Calculated properties

At the DFT-PBEsol level, NaAgCl₂ (P4/mmm) (1/1 superlattice) shows a bulk modulus of 41 GPa.
At the PET-OMat-S (machine-learned potential) level, CoPtCu2 (P4mm) shows a bulk modulus of 171 GPa.
At the SevenNet-0 (machine-learned potential) level, Sn₄S₄SeTe₃ (Cm) shows a bulk modulus of 25 GPa.
According to MACE-MPA-0 (machine-learned potential), CoCuAs2P2 (P-1) (2 + 2 superlattice) has a bulk modulus of 102 GPa.